First-principles data

compound  symmetry  theory  remark  heat of formation [eV/atom]
ordered Si2.5Ge0.5C2  R3m  r²SCAN+rVV10  -  0.0
O7 Sc1 Ti2 Y1  C2  GGA-PBEsol  -  -3.4
Mg1 Nb3  Fm-3m  GGA-PBE  doubtful: it includes the strain energy of another functional's geometry  0.3
Al2Ga2SiO8  C2/m  rSCAN  doubtful: it includes the strain energy of another functional's geometry  -2.8